When a free-standing (111) film of 5 cation layers cut from rhombohedral (R3) HfO2 (indexed on a 5.1 × 5.1 × 5.1 Å cell, with 1 HF taken up on each face per 44 Å² cell, faces named by its polarization as cut) is calculated with LDA on r2SCAN+rVV10 geometries (remark: not checked against measurements; the film left that phase as it relaxed, and what it became depends on the search), the excess energy per surface area (mean of both faces, relative to the crystal and free HF at 0 K) is 0.248 J/m² and the energy relative to the bulk monoclinic (P21/c) phase and free HF at 0 K is 251.2 meV per cation.

When an unsupported 8-cation-layer (011) slab cleaved from ferroelectric o-ZrO2 (Pca21) (bulk polarization along c, pristine surfaces) is calculated with r2SCAN on r2SCAN+rVV10 geometries (remark: not checked against measurements; includes the effect of the field from its faces' net charge; it may have no barrier to the lower form; only metastable), the excess energy per surface area (mean of both faces, relative to the crystal) is 1.690 J/m² and the energy relative to the bulk monoclinic (P21/c) phase is 548.9 meV per cation.

We ran LDA on r2SCAN+rVV10 geometries on an unsupported w-ZnO(0001) film (P6_3mc, 6 cation layers) (2×2 surface unit cell (36 Å²) with 3 each of OH⁻ and H⁺ adsorbed on the positive and negative sides, respectively) (remark: not checked against measurements; unsure, as the film's gap is nearly or fully closed in r2SCAN+rVV10; includes the effect of the field from its faces' net charge) and found that its excess energy per surface area (mean of both faces, relative to the crystal and free H2O at 0 K) is 0.752 J/m² and its energy relative to the bulk wurtzite (P63mc) phase and free H2O at 0 K is 141.4 meV per cation.

When an unsupported 12-cation-layer (011) slab cleaved from ferroelectric o-Hf0.5Zr0.5O2 (Pca21) (adsorbate-free, polar along c, Hf and Zr ordered in alternate layers) is calculated with PBEsol on r2SCAN+rVV10 geometries (remark: not checked against measurements; includes the effect of the field from its faces' net charge; it may have no barrier to the lower form; only metastable), the excess energy per surface area (mean of both faces, relative to the crystal) is 1.894 J/m² and the energy relative to the bulk monoclinic (P21/c) phase is 424.5 meV per cation.

We ran r2SCAN+rVV10 on a free-standing (0001) film of 6 cation layers cut from wurtzite (P63mc) AlN (2×2 cell, with 1 × (OH⁻ added on the positive face and H⁺ added on the negative face) per 33 Å² cell) (remark: not checked against measurements; unsure, as the film's gap is nearly or fully closed in r2SCAN+rVV10; includes the effect of the field from its faces' net charge; it may have no barrier to the lower form; only metastable) and found that its excess energy per surface area (mean of both faces, relative to the crystal and free H2O at 0 K) is 2.471 J/m², its energy relative to the bulk wurtzite (P63mc) phase and free H2O at 0 K is 428.4 meV per cation and its energy above the lowest structure found for this film is 102 meV per cation.